Crystal, Case, Functional, Dispersion component of the adsorption energy from the nonlocal correlation functional [eV]
Si2H6 adsorbed on the clean Pd(111) surface, "coverage 0.95 per nm², reacted: split into 2 × SiH (on Pd) and 4 × H (on Pd), 4 Si-H and 1 Si-Si bonds opened", r²SCAN+rVV10, -0.57
"InMe3 adsorbed on bare diamond(100), with symmetric dimers (2×1)", "coverage 0.99 per nm², reacted: split into InCH3 (on C) and 2 × CH3 (on C), 2 In-C bonds opened", r²SCAN+rVV10, -0.63